compound & case & theory & remark & result \\
\hline
rock salt AlN with Er on 33.3% of the cation sites & stress-free, one quasi-random Al32Er16N48 cell & r2SCAN+rVV10 & the same calculation in HSE06 missed its lab check; 4f levels left out & calculated band gap Eg (counting any defect levels) 2.10 eV \\
amorphous In-Ga-Zn oxide (In:Ga:Zn = 1:3:2) & Zn atom (bonded to 4 O; 3.65 Å from the defect) at interstitial H (charge +1; as a hydroxyl; nearest metals Zn at 2.2 Å, Zn at 2.4 Å, Ga at 2.4 Å, Zn at 2.5 Å and Zn at 2.5 Å) & LAK on r2SCAN geometries & such values missed their lab check; a learned potential made the glass & nuclear quadrupole coupling constant C_Q of ⁶⁷Zn 21.5 MHz \\
BHF adsorbate on Ir(111) & - & rev-vdW-DF2 & - & adsorbate net charge from Bader charge analysis 0.18 e; ΔΦ (after minus before adsorption) at one adsorbate per 1.03 nm² 0.09 eV; highest-frequency harmonic mode of the adsorbate 2477 cm^-1 \\
aqueous cleavage of the Si-Si bond of Si(OSiH3)3-SiH3 (a cluster model of silicon under its native oxide) by F⁻ & 3 further explicit waters, etchant at 1 mol/L, associative path & LC-ωPBE-D3(BJ)/SMD//B3LYP-D4 & this method missed its lab check & Gibbs free energy barrier at 25 °C (largest rise from the reactants or any preceding minimum) 83.3 kJ/mol; log10(k_Eyring/s⁻¹) per bond at 25 °C with 1 mol/L etchant -1.8 \\